According to GGA-PBEsol, AlNi₂Mn [P4/mmm, No. 123] (remark: without LO-TO splitting) has a highest phonon wavenumber at q = 0 (without LO–TO splitting) of 347 cm^-1.
At the GGA-PBEsol level, Ir₆CoRu [P4/mmm, No. 123] (at 2.5 gigapascals) shows an average DOS within approximately ±0.2 eV of the Fermi level of 1.107 states/eV per atom.